DFT results

Formula; Space group; System; Method; Remark; Result
Zn(C2H5)(a) + MoOF4(a) → Zn(C2H5)F(a) + MoOF3(a) on a Mo(110) surface; -; -; harmonic transition-state theory on rev-vdW-DF2; "this method missed its lab check on barriers; only an estimate, as no saddle converged"; "lg(k_f/s⁻¹) at 200 °C, site-normalised, unit coverages 2.9; lg(k_f/s⁻¹) at 300 °C, site-normalised, unit coverages 4.7; lg(k_f/s⁻¹) at 400 °C, site-normalised, unit coverages 6.0; log10 of the site-normalized backward rate constant in s⁻¹ at unit coverages, 300 °C 3.6"
CaRh2Ge2; I4/mmm, tetragonal; (101)-oriented single crystal, current in the (101) plane at 90° to [010], completely diffuse boundary scattering at the surfaces; r2SCAN + a Boltzmann size-effect model; "not checked against measurements; its bulk resistivity comes from a calculation that missed its lab check"; "electrical resistivity at T = 295 K for a square cross-section interconnect line with 5 nm width 35.4 μΩ·cm; electrical resistivity at T = 295 K for a square cross-section interconnect line with 10 nm width 22.6 μΩ·cm; electrical resistivity at T = 295 K for a square cross-section interconnect line with 20 nm width 16.0 μΩ·cm"
electron-impact cracking of ReI3 gas to ReI2⁺ + I + 2e⁻; -; -; B2GP-PLYP-D3(BJ)//ωB97X-D3(BJ); not checked against measurements; thermochemical threshold at 0 K 10.59 eV
3-atom ruthenium nucleus on the clean ZrN(100) surface; -; unreacted on the surface; r2SCAN+rVV10; "this method missed its lab check; the program warned about an electronic state"; energy of the heaped or upright form less the flat-lying form 0.90 eV
CNH adsorbed on Co/Si-terminated CoSi2(110); -; -; rev-vdW-DF2; -; "Bader charge on the adsorbate (net) -0.14 e; adsorption-induced work function change at a coverage of one adsorbate per 1.21 nm² -0.57 eV; largest harmonic frequency of the adsorbed species 3628 cm^-1"
a shorted capacitor of polar (Pca21) Hf0.5Zr0.5O2 (001) between Mo-ended MoN(0001) electrodes; -; 8 cation planes thick, ordered alloy, NiAs-type MoN strained to fit the film, abrupt single-domain model, polarization counted from cubic fluorite, at the interface that the polarization points away from; r2SCAN+rVV10; "not checked against measurements; the electrode is strained by up to 8.1%"; "number of contacts per unit area between film Zr and electrode Mo atoms 11.4 per nm²; d_min(Zr_film–Mo_electrode) 3.14 Å; mean separation of film Zr and electrode Mo atoms in contact across the interface 3.31 Å"
CO-covered Ni/Si-terminated NiSi(111); -; supercell area of 1.16 nm²; optB88-vdW//rev-vdW-DF2; not checked against measurements; "ΔE_ads per adsorbate (mean, 0.9 nm^-2, negative = exothermic) -1.01 eV; ΔE_ads per adsorbate (mean, 3.5 nm^-2, negative = exothermic) -1.15 eV; ΔE_ads per adsorbate (mean, 5.2 nm^-2, negative = exothermic) -1.18 eV; ΔE_ads per adsorbate (mean, 6.9 nm^-2, negative = exothermic) -1.03 eV; ΔE_ads per adsorbate (mean, 8.6 nm^-2, negative = exothermic) -0.93 eV; ΔE_ads per adsorbate (mean, 10.4 nm^-2, negative = exothermic) -0.83 eV"
the gas-phase reaction GeMe3(SH) → GeMe3 + SH; -; -; a collision-limit estimate on ωB97M-V//PBE0-D3(BJ); not checked against measurements; "log10 k_∞ (s⁻¹), upper bound, 200 °C -21.0; log10 k_∞ (s⁻¹), upper bound, 300 °C -14.3; log10 k_∞ (s⁻¹), upper bound, 400 °C -9.6"